wurtzite GaN co-doped with Mg (4.17% of cation sites) and Nb (2.08% of cation sites) (stress-free, one quasi-random Ga45Mg2NbN48 cell, single domain) was studied in LDA (remark: not checked against measurements), where its C11 equals 350 GPa, its C12 equals 137 GPa, its C13 equals 103 GPa, its C33 equals 380 GPa and its C44 equals 91 GPa.

polar orthorhombic ZrO2 (space group 29) with cation-site Sc at 6.25% and compensating O vacancies on 1.56% of the O sublattice ((111) film at -1% biaxial strain, one quasi-random Zr30Sc2O63 cell, single domain, axis 1 the long one and 3 along the polarization as counted from fluorite) was studied in r2SCAN+rVV10 (remark: not checked against measurements), where its C11 equals 388 GPa, its C22 equals 385 GPa, its C33 equals 382 GPa, its C23 equals 132 GPa, its C13 equals 123 GPa and its C12 equals 162 GPa.

Within r2SCAN+rVV10, cation–anion codoped Pca2₁ ZrO2 (Sc on 12.5% of cation sites, F on 6.25% of anion sites) (stress-free, one quasi-random Zr28Sc4O60F4 cell, single domain, axis 1 the long one and 3 along the polarization as counted from fluorite) (remark: not checked against measurements) is found to have a C11 of 365 GPa, a C22 of 371 GPa, a C33 of 368 GPa, a C23 of 123 GPa, a C13 of 104 GPa and a C12 of 140 GPa.

wurtzite GaN co-doped with Mg (4.17% of cation sites) and Zr (4.17% of cation sites) (stress-free, one quasi-random Ga44Mg2Zr2N48 cell, single domain) was studied in PBEsol (remark: not checked against measurements), where its C11 equals 321 GPa, its C12 equals 128 GPa, its C13 equals 99 GPa, its C33 equals 342 GPa and its C44 equals 85 GPa.